First-principles data

We ran the RPA on two polymorphs (on r2SCAN's orbitals) on B1 hafnium mononitride and found that its E_RPA − E_RPA(other polymorph) is 30 meV per atom. When ordered MgTe₀.₅Se₀.₅ [No. 160] is calculated with the RPA on two polymorphs (on r2SCAN's orbitals), the E_RPA − E_RPA(other polymorph) is 26 meV per atom.